DFT results

At the rev-vdW-DF2 level, ZrSi2 (zirconium disilicide) (Fddd) (remark: doubtful: it includes the strain energy of another functional's geometry) shows a formation energy of -0.6 eV atom⁻¹. As measured, ZrSi2 (Cmcm) has a formation enthalpy of -162 kJ/mol.
According to PBE, the (001) face of PdPtSi2 (P2_1/m) (6.1 Å film) has an electronic density of states near the Fermi level (within about 0.2 eV) of 0.623 states/eV per atom.
According to r²SCAN, the (11-20) face of AsIn2P (R-3m) (7.8 Å film) has a theoretical band gap of 0.0 eV.
At the HSE06@PBE level, the (11-20) face of LaYO3 (lanthanum yttriate) (P3m1) (7.6 Å film) shows an EA of 1.1 eV.
At the PET-OMat-S (machine-learned potential) level, a neutral H interstitial in B4RuZn (Pmm2) (24-atom cell, from the pure elements) shows a formation enthalpy of 0.6 eV.
According to PET-OMat-S (machine-learned potential), Be2Si2TaY (P-3m1) has an elastic modulus C44 of 117.8 GPa.
At the PBEsol level, neutral C on the Si site (site 3 of 9) in CSi3 (P3m1) (36-atom cell) shows an electronic density of states near the Fermi level (within about 0.4 eV) of 0.234 states/eV per atom.
At the LDA level, Ga replacing Al (site 1 of 3) in HfAl3 (hafnium trialuminide) (C2/m) (1 in 24) (remark: doubtful: it includes the strain energy of another functional's geometry) shows an energy of substitution of -0.1 eV.
At the LDA level, a 2D sheet of CuO2Sn (P4mm) (1 layer) shows a cleavage energy Ecl of 0.4 J/m².
According to PBEsol, the (010) face of CrN2Ta (Cm) (4.1 Å film) (remark: not the ground state) has an average nearest-neighbor distance ⟨dNN⟩ of 1.959 Å, a slab thickness between the outermost nuclei of 2.239 Å and a shortest interatomic distance of 1.884 Å.
At the r²SCAN level, neutral Te on the Na site in NaSbTe2 (R-3m) (28-atom cell) shows an avg. 1NN radial relaxation around the defect (+ outward, − inward) of -0.042 Å and a maximum displacement of a host atom from its unrelaxed position of 0.098 Å.
At the PBEsol level, a neutral Cd vacancy in a sheet of CdBr2 (cadmium dibromide) (36-atom cell, Br-rich) (remark: doubtful: it includes the strain energy of another functional's geometry) shows a formation enthalpy of 1.8 eV.